When the (100) surface of WMo3 (space group C2/m) (13.3 Å film) is calculated with EAM (force field), the surface energy γ is 2.30 J m-2.